r2SCAN gives rhombohedral intermetallic CaAg4ZnGa2 [R-3m, no. 166] an imaginary dielectric function ε2 (interband only) at 3 eV of 10 and an imaginary dielectric function ε2 (interband only) at 5 eV of 3.4. r2SCAN+rVV10 predicts that rhombohedral Y4P2Se [R-3m, no. 166] has an Y 4d contribution to N(EF) in states per eV per Y atom of 0.59, a P 3p contribution to N(EF) in states per eV per P atom of 0.043 and a Se 4p contribution to N(EF) in states per eV per Se atom of 0.060. r2SCAN gives triclinic barium manganese nitride (Ba3Mn3N5) [P-1, no. 2] an elastic stiffness constant C24 of 0.7 GPa, an elastic stiffness constant C25 of -1.1 GPa, an elastic stiffness constant C26 of 7.4 GPa, an elastic stiffness constant C34 of -1.5 GPa, an elastic stiffness constant C35 of -6.5 GPa and an elastic stiffness constant C36 of 8.9 GPa. r2SCAN+rVV10 predicts that Cs2CuHgBr6 [I4/mmm] has an in-plane (ab) hole effective mass of 2.1 m₀ and a hole effective mass along c of 3.9 m₀. r2SCAN predicts that EuI2·2H2O [C2/c] has an electron density-of-states effective mass of 0.19 m₀, an effective conduction band density of states (300 K) of 2.2e+18 per cm³, a spacing of the two lowest conduction bands in the spin channel of the CBM of 0.45 eV, an energy separation to the opposite-spin conduction band minimum of 0.21 eV, a mh* (DOS) of 45 m₀ and a valence band effective density of states Nv at 300 K of 7.5e+21 per cm³. r2SCAN predicts that tetragonal intermetallic Sr2Rh3ZnSn4 [P-4m2, no. 115] has an imaginary dielectric function ε2 (interband only) at 3 eV of 6.2 and an imaginary dielectric function ε2 (interband only) at 5 eV of 6.2. r2SCAN+rVV10 gives rhombohedral Y8Sn3SbTe4 [R-3m, no. 166] an antimony 5s occupation number per atom of 1.5, a band center ε_5s − EF of occupied Sb states of -9.73 eV, an antimony 5p occupation number per atom of 3.9, a band center ε_5p − EF of occupied Sb states of -2.76 eV, a tellurium 5s occupation number per atom of 1.7 and a band center ε_5s − EF of occupied Te states of -12.33 eV. r2SCAN predicts that orthorhombic nickel platinum phosphide (Ni5Pt6P) [Immm, no. 71] has a V/N of 13.3 A^3/atom.